GaSc$_2$N$_3$, thin film exposing the (10$\bar{1}$0) face, about 8 Å thick ({211} on the underlying cubic axes), with Al for the outermost Sc by PBEsol => ionization potential (IP) 5.29 eV
PbSnTe2 in P-1, neutral Pb vacancy, 32-atom cell by PBE => theoretical largest gap near E$_F$ 0.516 eV, theoretical E$_{LUMO}$ − E$_{HOMO}$ 0.000 eV
dinickel boride in I4/mcm, #140 by LDA => density of states within about 0.2 eV of the Fermi energy 0.602 states/eV per atom
In$_2$NiLi$_3$Mg$_2$ in P$\bar{4}$m2, #115 by SevenNet-l3i5 (machine-learned potential) => ΔH$_f$ -0.24 eV atom⁻¹
CrPtSb$_2$, thin film exposing the (10$\bar{1}$0) face, about 7 Å thick, with Bi for the outermost Sb by PBEsol => average nearest-neighbor distance 2.699 Å, geometric thickness (center to center of the outermost atoms) 6.109 Å, minimum distance d$_{min}$ from a substitution site to any atom in the rest of the slab 2.784 Å
cubic titanium disulfide in Fd$\bar{3}$m, #227, (001)-oriented surface, 12.0 Å film by r2SCAN (remark: doubtful: it includes the strain energy of another functional's geometry) => surface formation energy 0.47 J m⁻²
Mg$_2$Sr Laves phase, (10$\bar{1}$0)-oriented surface, 16.7 Å film by PBEsol => work function φ 2.85 eV
Ga$_3$NAs$_2$ in P3m1, #156, (11$\bar{2}$0)-oriented surface, 7.5 Å film by MS2 (remark: doubtful: it includes the strain energy of another functional's geometry) => surface formation energy 0.32 J m⁻²
AuLiI$_4$ in P2$_1$/c, #14, atomically thin sheet, 1 layer by r2SCAN+D3(BJ) => ionization potential (IP) 6.46 eV
GaAgSbCl in R3m, #160, (11$\bar{2}$0)-oriented surface, 8.7 Å film by rSCAN => E$_{vac}$ − E$_{CBM}$ 3.78 eV
ordered BiBr$_{0.5}$I$_{2.5}$ in Cm, #8, atomically thin sheet, 2 layers by HSEsol => theoretical bandgap 3.02 eV
HfZrN2 in P-3m1 by LDA (remark: doubtful: it includes the strain energy of another functional's geometry) => ΔH$_f$ -2.17 eV atom⁻¹
alumina in R3m, #160 by r2SCAN => a 3.002 Å, unit-cell edge length c 17.32 Å, volumetric mass density 3.756 g/cm^3, average nearest-neighbor distance 1.863 Å, shortest nearest-neighbor distance 1.734 Å; vs measured: Al2O3 (α, R-3c): density = 3.97 g/cm³ (theoretical density)
Ni$_2$Ru$_3$PtSi$_3$ in Amm2, #38 by PBE (remark: doubtful: it includes the strain energy of another functional's geometry) => ΔH$_f$ -0.49 eV atom⁻¹
V$_2$YLaO$_8$ in I$\bar{4}$m2, #119 by LDA => ΔH$_f$ -3.29 eV atom⁻¹
3R graphite (carbon), neutral single vacancy, under -0.75% of biaxial strain in the (0001) plane, 32-atom cell by vdW-DF-cx (remark: doubtful: the moment doesn't fit the electron count, so bands are partly filled on this k-mesh) => total magnetization of the cell 0.523 μB, largest atomic spin magnetic moment 0.150 μB